Simulation summary

wurtzite-type ZnO with lithium substituted on 8.33% and boron on 8.33% of the cation sites, relaxed lattice parameters and positions (zero stress), one Zn40Li4B4O48 SQS, no configurational averaging
functional: DFT-LDA
remark: not checked against measurements
electromechanical coupling coefficient k_t²: 10.5 %

wurtzite-type Al0.75Sc0.25N with zinc substituted on 8.33% and zirconium on 8.33% of the cation sites, relaxed lattice parameters and positions (zero stress), one Al28Sc12Zr4Zn4N48 SQS, no configurational averaging
functional: r²SCAN+rVV10
remark: this method missed its lab check
electromechanical coupling coefficient k_t²: 20.5 %

wz-Al0.67Sc0.33N with a cation-site Gd concentration of 2.08%, relaxed lattice parameters and positions (zero stress), one Al31Sc16GdN48 SQS, no configurational averaging
functional: r²SCAN+rVV10
remark: this method missed its lab check
electromechanical coupling coefficient k_t²: 21.2 %

wurtzite-type GaN with zinc substituted on 8.33% and tin on 8.33% of the cation sites, relaxed lattice parameters and positions (zero stress), one Ga40Zn4Sn4N48 SQS, no configurational averaging
functional: r²SCAN+rVV10
remark: not checked against measurements
electromechanical coupling coefficient k_t²: 2.2 %

wz-AlN with a cation-site Gd concentration of 16.7%, (0001) film, ε_xx = ε_yy = +2%, single SQS cell (Al40Gd8N48)
functional: r²SCAN+rVV10
remark: this method missed its lab check
electromechanical coupling coefficient k_t²: 11.9 %

wurtzite-type AlN with zinc substituted on 16.7% and silicon on 16.7% of the cation sites, (0001) film, ε_xx = ε_yy = -3%, single SQS cell (Al32Zn8Si8N48)
functional: r²SCAN+rVV10
remark: this method missed its lab check
electromechanical coupling coefficient k_t²: 1.4 %

wurtzite-type GaN with magnesium substituted on 16.7% and titanium on 16.7% of the cation sites, relaxed lattice parameters and positions (zero stress), one Ga32Mg8Ti8N48 SQS, no configurational averaging
functional: r2SCAN meta-GGA
remark: not checked against measurements
electromechanical coupling coefficient k_t²: 3.4 %

wurtzite GaN with Gd on 8.33% of the cation sites, (0001) film at +1% biaxial strain, one quasi-random Ga44Gd4N48 cell
functional: DFT (PBEsol)
remark: not checked against measurements
electromechanical coupling coefficient k_t²: 4.0 %

wurtzite-type AlN with gallium substituted on 12.5% and yttrium on 12.5% of the cation sites, relaxed lattice parameters and positions (zero stress), one Al36Ga6Y6N48 SQS, no configurational averaging
functional: r²SCAN+rVV10
remark: this method missed its lab check
electromechanical coupling coefficient k_t²: 8.5 %

wz-Al0.67Sc0.33N with a cation-site Lu concentration of 12.5%, relaxed lattice parameters and positions (zero stress), one Al26Sc16Lu6N48 SQS, no configurational averaging
functional: r²SCAN+rVV10
remark: this method missed its lab check
electromechanical coupling coefficient k_t²: 28.2 %

wurtzite AlN with 4.17% of the anions replaced by P, fully relaxed Al48P2N46 supercell
functional: r2SCAN meta-GGA
remark: the same calculation in r2SCAN+rVV10 missed its lab check
electromechanical coupling coefficient k_t²: 6.3 %

wz-Al0.75Sc0.25N with a cation-site La concentration of 16.7%, (0001) film, ε_xx = ε_yy = +3%, single SQS cell (Al28Sc12La8N48)
functional: r2SCAN meta-GGA
remark: the same calculation in r2SCAN+rVV10 missed its lab check
electromechanical coupling coefficient k_t²: 18.4 %